Within r²SCAN, Th6PdSi2 (thorium palladium silicide) (space group I4/mcm) is found to have an E_form of -0.5 eV/atom.
LuO(NO3) (space group Pcca) was studied in r²SCAN+D4, where its computed VBM–CBM gap equals 3.1 eV.